{"compound": "interstitial C at the asymmetric 33.6° grain boundary (-2 -13 5)/(-3 -3 2) (Σ33) in bcc Mo", "system": "site ranked 24 of 76 from the most stable by a learned potential, 0.72 solute atoms per nm²", "method": "LAK + Landauer transport", "remark": "the same calculation in r2SCAN missed its lab check on pure metals' clean boundaries", "specific resistance added to the clean boundary's [fΩ m²]": 0.079, "specific resistance [fΩ m²]": 0.965, "mean electron reflection probability (incident from the (-2 -13 5) grain) [%]": 53.3, "mean electron reflection probability (incident from the (-3 -3 2) grain) [%]": 52.9, "Landauer conductance per area [×10¹⁵ S/m²]": 0.5500}